compound & system & theory & remark & migration barrier of the Al_Cu–V_Cu complex in the [-101] direction [eV] & migration barrier of the Al_Cu–V_Cu complex in the [1-21] direction [eV] \\
\hline
Al diffusion along the coincidence interface of Cu(111) with Mo(110) & matched at 10:8 surface cells, rotated by 5.3°, Mo strained by 0.3% and -1.7% & PBEsol & the same calculation in r2SCAN missed its lab check; an idealized interface & 0.92 & 0.90 \\